When CuPt-ordered InGaSb$_2$ is calculated with PBE, the formation energy is -0.1 eV atom⁻¹. We ran PBEsol on Na$_8$Tl$_2$Cl$_3$F$_5$Br$_2$ (space group Pm) and found that its formation energy is -2.0 eV atom⁻¹. We ran PET-OMAD-S (machine-learned potential) on Ga$_3$Al$_2$As$_2$P$_3$ (space group Cm) and found that its formation energy is -0.4 eV atom⁻¹. When FeB-type YNi (space group Pnma) is calculated with PBEsol (remark: doubtful: it includes the strain energy of another functional's geometry), the formation energy is -0.4 eV atom⁻¹. When Y3Au2 (space group P4/mbm) is calculated with LDA (remark: doubtful: it includes the strain energy of another functional's geometry), the formation energy is -0.7 eV atom⁻¹. When Ga$_2$AlNP$_2$ (space group Cm) is calculated with PBE, the formation energy is -0.4 eV atom⁻¹. We ran PBEsol on WAlN$_2$ (space group P3m1) and found that its formation energy is -0.7 eV atom⁻¹. We ran LDA on a 2D sheet of NbSnPtSe$_5$S (remark: doubtful: it includes the strain energy of another functional's geometry) and found that its formation energy is -0.4 eV atom⁻¹. We ran LDA on Ba$_2$ZrSi$_2$O$_8$ (space group P4bm) and found that its formation energy is -3.4 eV atom⁻¹. We ran MACE-MPA-0+D3(BJ) (machine-learned potential) on LaY$_3$Al$_4$O$_{12}$ (space group Im-3m) and found that its formation energy is -3.5 eV atom⁻¹. When Li2Sr6SbAsO12 (space group R-3) is calculated with MACE-MPA-0 (machine-learned potential), the formation energy is -2.5 eV atom⁻¹. When Hf4ZrC5 (space group C2/m) is calculated with PET-MAD-S 1.6 (machine-learned potential), the formation energy is -1.1 eV atom⁻¹. We ran PBEsol on Ba2CuO3 (space group Immm) and found that its formation energy is -2.0 eV atom⁻¹. When Sn$_4$Te$_3$S (space group Pm-3m) is calculated with PET-OMat-S (machine-learned potential), the formation energy is -0.3 eV atom⁻¹. We ran PBE on Cs$_2$PbSnBrCl$_5$ (space group P4/mmm) and found that its formation energy is -1.5 eV atom⁻¹. We ran TPSS on chalcopyrite MgSiN$_2$ (remark: doubtful: it includes the strain energy of another functional's geometry) and found that its formation energy is -1.2 eV atom⁻¹.